Simulation summary

We ran ωB97M-V/SMD//B3LYP-D4 with 12 explicit outer waters on the aqueous half-reaction [TiF2(OH)2(H2O)2] + H⁺ + e⁻ ⇌ [TiF2(OH)(H2O)3] (remark: the method's mean absolute error on like measurements is 0.19 V) and found that its standard redox potential (vs. SHE) is 0.04 V.

We ran RPBE//rev-vdW-DF2 on the reaction Rh(CH2CHCHCH2)(Cp)* → Rh(CH2CHCHCH2)* + (Cp)* on Rh(211) precovered with 7.3 CO per nm² (slab area 1.78 × 10⁻¹⁴ cm² per cell) (remark: DFT didn't follow the whole path) and found that its forward activation barrier from the adsorbed reactant is 1.99 eV and its transition-state level on the energy profile, with the gas-phase reactant as zero is 2.02 eV.

When Si self-diffusion along the Σ7 (321)[-111] symmetric tilt grain boundary in diamond-cubic Si (q = 0 e) is calculated with HSE06 hybrid DFT (remark: not checked against measurements), the diffusion activation energy along [-111], including any defect formation is 3.15 eV and the diffusion activation energy along [1-45], including any defect formation is 3.33 eV.

We ran optB88-vdW//rev-vdW-DF2 on the reaction Ru(Me-amd)2(CO)2* → Ru(Me-amd)2(CO)* + CO* on Ru(0001) precovered with 12.6 Si per nm² (1.59 nm² cell, Me-amd: N,N'-dimethylacetamidinate) (remark: the same calculation in rev-vdW-DF2 missed its lab check on clean surfaces' barriers; the layer has a lower arrangement that the search missed; the surface itself rearranges; the layer rearranges into a lower form than its reference; the search may have missed a lower arrangement of the layer; the clean surface was searched harder than the layer; DFT didn't follow the whole path; it binds differently on the clean surface) and found that its E_TS(covered) − E_TS(clean), both relative to the gas phase is 3.78 eV.

When an O atom (bonded to 3 Ga; 2.69 Å from the defect) at an O vacancy holding one H (charge +1; as H on metal; the missing O was bonded to 3 Ga; nearest metals Ga at 1.6 Å, Ga at 2.8 Å, Ga at 3.0 Å, Ga at 3.1 Å and Ga at 3.3 Å) in a-Ga₂O₃ is calculated with r2SCAN meta-GGA (remark: not checked against measurements; a learned potential made the glass; without the cell's charged background, about 0.2 eV higher per unit of positive charge; with the core hole its sign may differ), the ΔE_B(O 1s, initial state) with respect to the pristine-film O average is -0.23 eV and the ΔE_B(O 1s, initial state) with respect to the same site in the defect-free cell is -0.03 eV.

We ran r2SCAN meta-GGA on an O atom (bonded to 2 In and 1 Ga at 1.83 to 2.15 Å) in a-In–Ga–Zn–O with cation ratio In:Ga:Zn = 2:3:1 (pristine, quenched model 5) (remark: such values missed their lab check; a learned potential made the glass) and found that its NQCC C_Q for ¹⁷O is 6.18 MHz and its electric field gradient asymmetry parameter is 0.12.

We ran rev-vdW-DF2 on adsorbed ClF₃ on bare Ni(111) (coverage 1.20 per nm², reacted: split into Cl (on Ni) and 3 × F (on Ni), 3 Cl-F bonds opened) and found that its shortest adsorbate–surface Cl–Ni distance is 2.27 Å.

We ran RPBE on rescaled r2SCAN geometries on interstitial B in MoP in No. 187 (most favorable B site, 3 P + 6 Mo coordination, μ_B = μ(α-rhombohedral B)) (remark: not checked against measurements) and found that its solution energy without ZPE correction is 2.36 eV.